| Crystal | System | Method | Remark | lg of the substrate-to-substrate uptake rate ratio, Ru(0001) divided by Al2O3, T = 150 °C |
|---|---|---|---|---|
| bare Ru(0001) versus amorphous Al2O3 with 7.2 OH per nm² | initial uptake of (benzene)(1,3-cyclohexadiene)ruthenium with no inhibitor, precursor at 10 Pa | transition-state theory on optB88-vdW//r2SCAN+rVV10 (no better than guessing on published processes) | r2SCAN+rVV10 missed its lab check on sticking probabilities; first steps on ideal surfaces, not a film's selectivity; one patch of a glass that a learned potential made; the slab has a lower form; this approach missed its lab check on selectivity; uptake on Al2O3 may be too low; uptake on Ru(0001) may be too high | 5.3 |